{"compound": "cubic Laves phase Ni2Yb", "system": "neutral Yb vacancy (VYb), 24 atoms/cell", "method": "SCAN+rVV10", "remark": "4f moments left out", "spin polarization near the Fermi level [%]": -14.86, "total spin moment per cell [Bohr magnetons]": 2.398, "highest spin moment of any atom [Bohr magnetons]": 0.221}
{"compound": "Br6Ga2Ra", "system": "sheet", "method": "HISS", "E_vac − E_VBM [eV]": 7.8}
{"compound": "fluorite-type PtSn2", "space_group": "Fm-3m", "system": "Ga replacing Pt (GaPt), 1 of 8 replaced", "method": "vdW-DF2", "remark": "doubtful: it includes the strain energy of another functional's geometry", "substitutional energy [eV]": 1.4}
{"compound": "Sc2Se3", "space_group": "P-3m1", "system": "sheet, 1 layer", "method": "HSE06+D3", "calculated minimum direct energy gap [eV]": 3.016, "measured": "bulk Sc2Se3 (Fddd): band gap = 2.13 eV"}
{"compound": "RuRhPtAl3", "space_group": "Amm2", "method": "HSEsol", "electronic density of states near the Fermi level (within about 0.2 eV) [states/eV per atom]": 0.152}
{"compound": "Ge2Ti", "space_group": "Pnma", "method": "TPSS", "reflectance (589 nm) [%]": 56.76, "real refractive index (589 nm)": 4.252, "optical constant k at λ = 589 nm": 3.428, "real refractive index (193 nm)": 1.055, "optical constant k at λ = 193 nm": 3.070}
{"compound": "CoCu2Ni", "space_group": "P3m1", "system": "Ga replacing Ni (GaNi) (next to 3 Co, 3 Cu and 6 Ni), 25% Ga substitution", "method": "DFT (r2SCAN)", "unit-cell edge length a [Å]": 2.521, "average bond length at the dopant site (12 nearest neighbors) [Å]": 2.553, "relative change in mean atomic volume [%]": 2.612}
{"compound": "IrLaO7Y2", "space_group": "Cmcm", "method": "r2SCAN-L", "net spin moment [Bohr magnetons per atom]": 0.2}
{"compound": "Ni5Pt2", "space_group": "C2/m", "system": "(0 0 1) surface, 5.7 Å slab", "method": "hybrid DFT (HSE06)", "remark": "doubtful: the cells may be in different spin or electronic states, so their differences needn't come from the stated change", "net spin moment [Bohr magnetons per atom]": 0.8}
{"compound": "Cd2SSe", "space_group": "P3m1", "method": "DFT (r2SCAN)", "cell volume per atom [A^3/atom]": 27}
{"compound": "La4LuO9Sc", "space_group": "Cm", "system": "P replacing O (PO) (site 1 of 9), 1 of 18 replaced", "method": "DFT (PBEsol)", "substitutional energy [eV]": 5.2}
{"compound": "Ba4GeP4Sn", "space_group": "P21", "method": "hybrid DFT (HSE06)", "remark": "doubtful: it includes the strain energy of another functional's geometry", "alloy formation enthalpy from the P21/c parent compounds Ba2GeP2 and Ba2SnP2 [meV/atom]": 7.111}
{"compound": "NiPtRuV", "space_group": "Pmmm", "system": "Ti replacing vanadium (Ti_V), 1 of 8 replaced", "method": "hybrid DFT (HSE06)", "electronic density of states near the Fermi level (within about 0.4 eV) [states/eV per atom]": 0.617}
{"compound": "Co5Ru2", "space_group": "R-3m", "method": "DFT (PBEsol)", "S-wave velocity of the polycrystalline material [km s⁻¹]": 3.532, "elastic-constant Debye temperature TD [K]": 520.0}
{"compound": "Sc2InS", "space_group": "R-3m", "system": "(11-20) surface, 5.3 Å film", "method": "HISS", "electronic density of states near the Fermi level (within about 0.2 eV) [states/eV per atom]": 0.528}
{"compound": "BaPRuZn", "space_group": "P4/nmm", "system": "(1 0 0) surface, 7.9 Å slab", "method": "hybrid DFT (HSE06)", "work function [eV]": 2.8}
{"compound": "Al8AsBi2P5", "space_group": "Pm", "method": "DFT (PBEsol)", "S-wave velocity of the polycrystalline material [km s⁻¹]": 3.046, "elastic-constant Debye temperature TD [K]": 354.7}
{"compound": "Al2In3NP4", "space_group": "Cm", "method": "hybrid DFT (HSE06)", "calculated minimum direct energy gap [eV]": 1.261}
{"compound": "Cs2LiSb", "space_group": "Cmcm", "method": "DFT (PBEsol)", "calculated E_gap [eV]": 1.0}
{"compound": "BaCdCs2HgS4", "space_group": "Cm", "method": "DFT (r2SCAN)", "shear modulus (VRH average) [GPa]": 12.68, "Hill-averaged Young's modulus [GPa]": 32.09, "alloy formation enthalpy from the C2/m parent compounds Cs2BaCd2S4 and Cs2BaHg2S4 [meV/atom]": -0.805, "Poisson's ratio (Hill)": 0.266, "longitudinal wave velocity of the polycrystalline aggregate [km s⁻¹]": 2.880, "S-wave velocity of the polycrystalline material [km s⁻¹]": 1.627}
{"compound": "BPd6Zn2", "space_group": "Fm-3m", "method": "WC", "electronic density of states near the Fermi level (within about 0.2 eV) [states/eV per atom]": 0.424}
{"compound": "C2PSeTi4", "space_group": "P-6m2", "system": "(11-20) surface, 6.4 Å slab", "method": "DFT (PBEsol)", "calculated E_gap [eV]": 0.0}
{"compound": "Li4CuNCl2", "space_group": "Immm", "system": "(100) surface, 5.4 Å film", "method": "DFT (r2SCAN)", "specific surface energy [J/m²]": 1.0}
{"compound": "As3B5InP3", "space_group": "Cm", "system": "neutral In on the As site (InAs) (next to 2 B), 36 atoms/cell", "method": "v2-sregTM", "electronic density of states near the Fermi level (within about 0.4 eV) [states/eV per atom]": 0.039}
{"compound": "AlCa6Zn", "space_group": "I4/mmm", "system": "(1 0 0) surface, 13.2 Å slab", "method": "SG4", "remark": "doubtful: it includes the strain energy of another functional's geometry", "specific surface energy [J/m²]": 0.6}
{"compound": "B2Rh2Sr", "space_group": "Fddd", "system": "(0 1 0) surface, 7.0 Å slab", "method": "r2SCAN+D3(BJ)-ATM", "work function [eV]": 3.8}
{"compound": "Al5As2Sb3", "space_group": "R3m", "system": "neutral Al vacancy (site 1 of 5), 40-atom cell, from the pure elements", "method": "DFT (LDA)", "remark": "doubtful: it includes the strain energy of another functional's geometry", "ΔEf [eV]": 2.6}
{"compound": "HfSc2TiZr4", "space_group": "P4/mmm", "system": "neutral Ti on the Sc site (TiSc) (next to 4 Hf and 8 Zr), 32 atoms/cell", "method": "DFT (r2SCAN)", "electronic density of states near the Fermi level (within about 0.4 eV) [states/eV per atom]": 1.420}
{"compound": "Y3Pt12Ga", "space_group": "P4/mmm", "system": "neutral Pt vacancy (site 4 of 5), 32-atom cell", "method": "DFT (r2SCAN)", "electronic density of states near the Fermi level (within about 0.4 eV) [states/eV per atom]": 0.575}
{"compound": "HfNiSi2Ti", "space_group": "Pmc21", "method": "SCAN", "remark": "doubtful: it includes the strain energy of another functional's geometry", "formation enthalpy [eV atom⁻¹]": -0.8}
{"compound": "CaI2", "space_group": "R-3m", "system": "sheet, thickness 1 layer", "method": "r2SCAN+D3(BJ)", "electron affinity χ [eV]": 2.7}
{"compound": "Nb3Ti", "space_group": "Fm-3m", "system": "Sc replacing Ti (ScTi), 1 of 8 replaced", "method": "DFT (PBEsol)", "substitutional energy [eV]": 0.6}